{"compound": "TaMo₅N₉", "space_group": "Cm, No. 8", "method": "DFT (r2SCAN)", "heat of formation [eV/atom]": -0.66}
{"compound": "RaMn4FeGe2Sb", "space_group": "P4/mmm", "method": "DFT (r2SCAN)", "heat of formation [eV/atom]": -0.31}
{"compound": "(2 1 2) BiMg₂VO₆ surface", "space_group": "Pnma, No. 62", "method": "DFT (r2SCAN)", "surface formation energy [J/m^2]": 0.85}
{"compound": "Cs₂DyLuSe₂S₂", "space_group": "Pm, No. 6", "method": "the study of doping limits (r2SCAN+rVV10, against HSE06's band edges)", "VBM-referenced Fermi energy at the hole-doping limit [eV]": -0.30, "n-type doping limit below the conduction band minimum [eV]": -0.71, "max(n-type doping limit below CBM, p-type doping limit above VBM) [eV]": -0.30}